DFT results

We ran harmonic transition-state theory on RPBE//rev-vdW-DF2 on the elementary step CH<sub>2</sub>NH* + * → CHNH* + H* on C54-TiSi<sub>2</sub>(111) with Si termination and found that its decadic logarithm of the forward rate coefficient in s⁻¹ at 200 °C is 4.8, its decadic logarithm of the forward rate coefficient in s⁻¹ at 300 °C is 6.2, its decadic logarithm of the forward rate coefficient in s⁻¹ at 400 °C is 7.2, its log10 of the reverse rate constant in s⁻¹ at 300 °C, per site at unit coverages is 7.0 and its log10 of the probability of reaction per surface impingement from the gas at 300 °C is -3.6. When an O atom (neighbours Ga at 1.88 Å (which has 4 O), In at 2.05 Å (5 O), In at 2.23 Å (6 O); 2.46 Å from the defect) at an O vacancy (charge +1; the missing O was bonded to 1 In and 2 Ga; nearest metals Ga at 1.7 Å, Ga at 2.0 Å, In at 2.3 Å, In at 3.5 Å and In at 3.5 Å) in amorphous In-Ga oxide (In:Ga = 1:1) is calculated with LAK on r2SCAN geometries (remark: not checked against measurements; a learned potential made the glass; this form is never the stable one in HSE06), the ¹⁷O isotropic hyperfine coupling constant is -65.9 MHz, the principal value of A(¹⁷O) with the smallest magnitude is -55.2 MHz, the principal value of A(¹⁷O) with the second-largest magnitude is -55.7 MHz and the largest-magnitude principal value of the ¹⁷O hyperfine tensor is -86.7 MHz.